Task: estimate the r2SCAN+rVV10 result for CaAgP(10-10) (P-62m) on RuGa2(001) (Fddd).
Answer: interfacial dipole -0.94 eV

Q: What does r2SCAN+rVV10 give for a bilayer with BiI3 on top of In2Se3-tet?
A: The interfacial dipole is -0.025 eV.

Task: estimate the r2SCAN+rVV10 result for SiGe(110) (F-43m) on MgGeP2(110) (I-42d).
Answer: interfacial dipole 0.48 eV

Task: estimate the r2SCAN+rVV10 result for Pd3S(001) (Cmcm) on XeF3(010) (P21/c).
Answer: interfacial dipole -1.58 eV

Task: estimate the r2SCAN+rVV10 result for Pd4Se(100) (P-421c) on GaAs(110) (F-43m).
Answer: interfacial dipole 0.58 eV

Task: estimate the r2SCAN+rVV10 result for Aem2 Ta3S2(010) on Cmc21 Si2N2O(100).
Answer: interfacial dipole -0.13 eV

Q: What does r2SCAN+rVV10 give for I-42d MgGeP2(001) on P-4m2 AlInAs2(001) [zincblende (100)]?
A: The interfacial dipole is -0.43 eV.

Task: estimate the r2SCAN+rVV10 result for SrGeTeO6(0001) (P312) on La2O3(0001) (P-3m1).
Answer: interfacial dipole -2.35 eV

Task: estimate the r2SCAN+rVV10 result for Bi2GeO5(100) (Cmc21) on La3TaO7(100) (Cmcm).
Answer: interfacial dipole 2.52 eV

Task: estimate the r2SCAN+rVV10 result for MoP(0001) (P-6m2) on SiO2(10-10) (P3221).
Answer: interfacial dipole -0.23 eV

Task: estimate the r2SCAN+rVV10 result for ZrO2(111) (Fm-3m) on Sb2TeSe2(0001) (R3m).
Answer: interfacial dipole 0.00 eV

Task: estimate the r2SCAN+rVV10 result for TiAlN2(001) (P4/mmm) [rock salt (100)] on Y3Al5O12(110) (Ia-3d).
Answer: interfacial dipole 0.45 eV

Task: estimate the r2SCAN+rVV10 result for Cu(110) (Fm-3m) on LaYO3(001) (Pnma).
Answer: interfacial dipole 1.91 eV

Task: estimate the r2SCAN+rVV10 result for Cr(110) (Im-3m) on NbFeSb(110) (F-43m).
Answer: interfacial dipole 0.78 eV

Task: estimate the r2SCAN+rVV10 result for Y2Ge2O7(100) (P43212) on Y2SiO5(10-1) (C2/c).
Answer: interfacial dipole 0.03 eV

Q: What does r2SCAN+rVV10 give for GaAs(111)B (F-43m) on GaP(111)A (F-43m), coincidence cell 4?
A: The interfacial dipole is 0.45 eV.